Simulation summary

With HSE06, we obtain for host O atom near the interface of a-Al2O3 on a-InGa3Zn2O8 (0.8 Å into the amorphous InGa3Zn2O8 from interface 2, total charge +1, reaction: O-H → H on another O, sought towards the channel's middle) (remark: one path at one site in one model; an end point may not be fully relaxed; the path dips below its start; the reactants have a lower arrangement; not checked against measurements) a ΔE_rxn of -0.35 eV.

Calculations on a regular Si-Si bond near the interface of Si4O5N2 on Si(001) (1.0 Å into the Si from interface 1, total charge +1, reaction: among the atoms of Si-H-Si, a step that breaks Si-H and Si-H and forms Si-Si and O-H) with HSE06 (remark: one path at one site in one model; the products have a lower arrangement; not checked against measurements) yield a ΔE_rxn of 1.26 eV.

Calculations on trivalent Si center back-bonded to two Si atoms and one O atom near the Si(001)/SiO2 interface (1.2 Å into the Si from interface 1, total charge 0, reaction: Si• + HF → Si-F + H) with RPBE (remark: one path at one site in one model; the released atom ends up bonded, not free; not checked against measurements) yield a ΔE_rxn of -1.01 eV.

With HSE06, we obtain for As_2O≡Ga• near Al2O3 on cation-terminated In0.5Ga0.5As(001) (0.5 Å into the In0.5Ga0.5As from interface 2, the lower cation-terminated (001) face of In0.5Ga0.5As against Al2O3, total charge 0, reaction: Ga-H + H2O → Ga-OH + H2) (remark: one path at one site in one model; an end point may not be fully relaxed; the path dips below its end; the products have a lower arrangement; not checked against measurements) a ΔE_rxn of 0.42 eV.

With RPBE, we obtain for a •Si≡O_3 centre near the polar-face 4H-SiC/SiO2 interface (4.6 Å into the amorphous SiO2 from interface 1, the Si face, (0001), of 4H-SiC against SiO2, total charge 0, reaction: Si-Cl + H2O → Si-OH + HCl) (remark: one path at one site in one model; an end point may not be fully relaxed; the path dips below its end; the products have a lower arrangement; not checked against measurements) a ΔE_rxn of 0.10 eV.

Calculations on an N dangling bond (backed by three Ga) near the interface of Al2SiO5 on GaN(0001) (1.1 Å into the GaN from interface 2, the N face, (000-1), of GaN against Al2SiO5, total charge 0, reaction: N• + H2 → N-H + H) with r2SCAN+rVV10 (remark: one path at one site in one model; the start was held apart, and is no minimum; the released atom ends up bonded, not free; not checked against measurements) yield a ΔE_rxn of -0.73 eV.

Calculations on a Ge dangling bond (backed by two Ge and one O) near the interface of GeO2 on Ge(001) (0.9 Å into the Ge from interface 1, total charge +1, reaction: Ge-H + H in a bond of the channel → bare Ge + H2) with HISS (remark: one path at one site in one model; not checked against measurements) yield a ΔE_rxn of 0.10 eV.

With HISS, we obtain for V_O near the a-SiO2/a-InGaZnO4 interface, model 2 (2.1 Å into the amorphous InGaZnO4 from interface 2, total charge +1, reaction: H in the O vacancy → the vacancy + H on a nearby anion) (remark: one path at one site in one model; an end point may not be fully relaxed; may include a change elsewhere in the stack; the path dips below its start; the reactants have a lower arrangement; the end differs between HSE06 and r2SCAN; not checked against measurements) a ΔE_rxn of -0.68 eV.

With r2SCAN, we obtain for regular Ga-O bonding site near the all-amorphous interface of HfO2 on InGaZnO4 (1.4 Å into the amorphous InGaZnO4 from interface 2, total charge 0, reaction: among the atoms of Ga-O + H2, a step that breaks Ga-O and H-H and forms Ga-O, In-H, Zn-O and O-H) (remark: one path at one site in one model; not checked against measurements) a ΔE_rxn of -0.11 eV.

With r2SCAN+rVV10, we obtain for an unsaturated bond on a Si atom bonded to three N atoms, close to the interface of Si3N4 on the polar faces of GaN (5.1 Å into the amorphous Si3N4 from interface 2, the N face, (000-1), of GaN against Si3N4, total charge 0, reaction: Si-H + H′2 → Si-H′ + HH′) (remark: one path at one site in one model; not checked against measurements) a ΔE_rxn of 0.00 eV.

Calculations on an O vacancy near the monoclinic-HfO2(001)/amorphous-SiO2 interface (5.9 Å into the monoclinic HfO2 from interface 1, total charge 0, reaction: among the atoms of the O vacancy + H2, a step that breaks Hf-H, Hf-H and Hf-H and forms Hf-H and Hf-H) with r2SCAN (remark: one path at one site in one model; not checked against measurements) yield a ΔE_rxn of 0.11 eV.

With HISS, we obtain for a regular O atom near the interface of amorphous Al2O3 on amorphous InGaZnO4 (6.4 Å into the amorphous InGaZnO4 from interface 1, total charge +1, reaction: among the atoms of O-H, a step that breaks In-O, Zn-O and O-H and forms Zn-O and O-H) (remark: one path at one site in one model; not checked against measurements) a ΔE_rxn of 0.29 eV.